r²SCAN predicts that Pb2Sc14N10S3 [P-6m2] has a density of 5.20 g/cm3 and an energy relative to the most stable decomposition products of 41 meV/atom.
r2SCAN+U predicts that NiAl3V4O16 [P1] (remark: the magnetic order is undecided) has a maximum local magnetic moment of 1.01 Bohr magnetons, a magnetic polarization J of 0.01 T and an energy advantage of parallel spin alignment over the best alternative arrangement of 0.0 meV per magnetic atom.
optB86b-vdW predicts that SnH6C2P2O6 [P63] has a density of 2.42 g/cm3 and an energy relative to the most stable decomposition products of 12 meV/atom.
r²SCAN predicts that Ag2HgGeS4 [Pc] has a G-modulus of 15 GPa and a Young's modulus of elasticity of 41 GPa.
r²SCAN predicts that CsNaZr6Co2P4S4 [R-3m] has a bulk modulus K of 97 GPa.
r2SCAN+rVV10 predicts that BaAc2GeSe2 [P63/mmc] has a net spin moment of 0.00 μ_B/atom.
r²SCAN gives Ta3Se4 [P63/m] a bulk modulus K of 83 GPa.
HSE06 gives NaAg2Mg2Ga3S8 [P2] a calculated E_g^dir of 2.82 eV, a bandgap calculated with spin–orbit coupling (SOC) of 2.75 eV, a density of 3.48 g/cm3 and an energy relative to the most stable decomposition products of 39 meV/atom.
r²SCAN predicts that SrAl47Si16 [I4/mmm] has a ΔE_f of 0.17 eV/atom.
G0W0@r2SCAN gives CsNi3Ge3 [P-3m1] (start: r²SCAN) a Fermi-level renormalisation factor Z from single-shot GW on r²SCAN of 0.62, a G0W0 band narrowing at the Fermi level (r2SCAN starting point) of 23 % and an occupied band width W_occ (G0W0 starting from r²SCAN) of 13.06 eV.
HSE06 predicts that Lu2HfS5 [Cmcm] has a calculated E_g^dir of 2.93 eV and a bandgap calculated with spin–orbit coupling (SOC) of 2.71 eV.
r²SCAN gives Si3N4 [P6/m] a bulk modulus K of 160 GPa. In experiments on Si3N4 (phase not stated), the bulk modulus is 235 GPa (ceramic).
r²SCAN gives TiNiCu2 [I4/mmm] a spin polarization of the current (negative for minority spin) of 0.00 %, a minimum plasma frequency over all directions of 2.23 eV, a ħω_p (largest principal component) of 4.59 eV, a resistivity–MFP product of 12.7 10⁻¹⁶ Ω m², a ρλ along the best axis of 9.3 10⁻¹⁶ Ω m² and a resistivity × electron MFP, worst axis of 45.6 10⁻¹⁶ Ω m².
r2SCAN+U gives Ag8Mn7TeF48 [P1] an average volume per atom of 13.2 A^3/atom.
r²SCAN gives CdAl3SiP5 [P21] an average volume per atom of 20.8 A^3/atom.
RPBE gives the (201) surface of LaGa6 [C2/m] a RPBE adsorption energy of O of -0.68 eV.
r2SCAN+rVV10 predicts that Cu5Al25TeS39 [P1] has a net spin moment of 0.00 μ_B/atom.
r2SCAN+rVV10 gives SiH2S [Amm2] a ΔE_f of -0.29 eV/atom.
r2SCAN+U+rVV10 predicts that TiGe2F8 [C2/m] has a net spin moment of 0.00 μ_B/atom.
HSE06 predicts that Na8SrZnW2N8 [C2] has a calculated E_g^dir of 2.70 eV, a bandgap calculated with spin–orbit coupling (SOC) of 2.70 eV, a density of 4.47 g/cm3 and an energy relative to the most stable decomposition products of 26 meV/atom.
r2SCAN+rVV10 gives MgAl2Te4 [R-3m] a ΔE_f of -0.66 eV/atom.
r2SCAN+U predicts that BeCo23O24 [Cm] has a maximum local magnetic moment of 2.59 Bohr magnetons and a magnetic polarization J of 0.08 T.
r2SCAN+rVV10 predicts that a neutral vacancy on the Nb sublattice (V_Nb) in NbPdTe5 [Pnma] (at the Nb-rich extreme) has a ΔE_f of 4.06 eV.
r²SCAN predicts that the (001) face of Cu2VO4 [I41/amd] has a surface energy of 0.57 J/m².
r2SCAN+U+rVV10 gives BaNi2(AsO4)2 [R-3] a bulk modulus K of 75 GPa.
LDA gives Yb6Nb13C18 [R-3] a density of 9.41 g/cm3, an energy relative to the most stable decomposition products of -17 meV/atom and a DOS at E_F of 0.38 per eV per atom.
HSE06 gives In14AlSb3As12 [P1] an average volume per atom of 29.2 A^3/atom.
r2SCAN+rVV10 gives Al15GeTe8S16 [Cm] a ΔE_f of -0.95 eV/atom.
r2SCAN+rVV10 gives Na2Sr7O8 [P-3m1] a G-modulus of 56 GPa and a Young's modulus of elasticity of 140 GPa.
HSE06 predicts that AlP [P4/nmm] has a calculated E_g^dir of 1.36 eV. Experimentally, AlP (zincblende, F-43m) has a smallest direct gap of 3.63 eV (at zone centre, extrapolated to 0 K).
r²SCAN gives Li2Pt2B [P4/mbm] a ΔE_f of -0.64 eV/atom.
r²SCAN predicts that Fe12Rh16Ga3 [Fm-3m] has an average volume per atom of 13.7 A^3/atom.